DFT results

Within PET-MAD-S 1.6 (machine-learned potential), Ti₂Te (#139) is found to have a cell volume per atom of 18.1 Å^3/atom. Within GGA-PBEsol, Ru₂RhAl₃ (#164) is found to have a cell volume per atom of 13.1 Å^3/atom. Within GGA-PBEsol, Fe₃Pt₄Ni₂ (#12) is found to have a cell volume per atom of 13.0 Å^3/atom. AuZn₄Ga (#123) was studied in GGA-PBEsol, where its cell volume per atom equals 15.2 Å^3/atom. Ga₂AlSb₃ (#186) was studied in GGA-PBEsol, where its cell volume per atom equals 28.7 Å^3/atom. Within SOGGA, BaMo₂O₆ (#162) is found to have a cell volume per atom of 14.9 Å^3/atom. Co₃Ni (#221) was studied in MEAM (force field), where its cell volume per atom equals 11.0 Å^3/atom. LaAlF₆ (#225) was studied in SevenNet-0 (machine-learned potential), where its cell volume per atom equals 18.0 Å^3/atom.